Calculated properties

Crystal & Functional & Shortest distance across [Å] & Interface dipole [eV] \\
\hline
Im-3m V(100) on F-43m ZnTe(100), fit 2 & r2SCAN+rVV10 & 2.54 & 0.150 \\
tetragonal molybdenum disilicide (001) deposited on tetragonal calcium peroxide (001) & r2SCAN+rVV10 & 1.56 & -0.988 \\
I41/amd Mo2N(001) on I4/mmm Ba2SnO4(001) & r2SCAN+rVV10 & 2.35 & 2.94 \\
fcc silver (111) deposited on rock-salt sodium hydride (100) & r2SCAN+rVV10 & 2.10 & 2.43 \\
P4/mmm TaRu(110) on I4/mcm BaTe2(100), fit 2 & r2SCAN+rVV10 & 2.70 & 0.671 \\
tetragonal Hf$_{3}$Si$_{2}$ (110) deposited on cubic potassium zinc fluoride (110) & r2SCAN+rVV10 & 2.12 & 0.151 \\
Pm-3m RuAl(110) on R-3m AgScO2(01-12) & r2SCAN+rVV10 & 1.92 & 0.939 \\
fcc copper (100) deposited on tetragonal magnesium silicon arsenide (001) & r2SCAN+rVV10 & 2.36 & -0.633 \\